Calculated properties

DFT-r2SCAN run on CaWO4 (I41/amd, tetragonal) finished: electronic permittivity = 3.10, ionic permittivity = 4.74, refractive index = 1.76, birefringence = 0.069, reflectance below the gap = 0.076, electronic polarisability = 8.86 Å³ per formula unit [experimental value: CaWO4 (I41/a): electronic permittivity = 3.5 (single crystal, along c), refractive index = 1.92 (at 430 nm); CaWO4 (scheelite, I41/a): size of the birefringence = 0.016 (at 589 nm, natural)]
HSE06 with spin–orbit coupling run on antiperovskite Sc3InC (Pm-3m), electrons finished: Seebeck coefficient at 900 K (doping 1e+18 per cm³) = -13 μV/K, Seebeck coefficient at 900 K (doping 1e+19 per cm³) = -16 μV/K, Seebeck coefficient at 900 K (doping 1e+20 per cm³) = -34 μV/K, Seebeck coefficient at 900 K (doping 1e+21 per cm³) = -81 μV/K